Calculated properties

Calculations on Pd₅SnGe in No. 123 with DFT (r2SCAN) yield a D(EF) with spin-orbit interaction of 0.16 per eV per atom.
Calculations on Ca₃IrSn₃ in No. 12 with DFT (r2SCAN) yield a NN Ir–Sn separation of 2.65 Å, a closest Sn–Sn contact distance of 2.90 Å, a NN Ca–Ir separation of 3.17 Å and a NN Ca–Sn separation of 3.19 Å.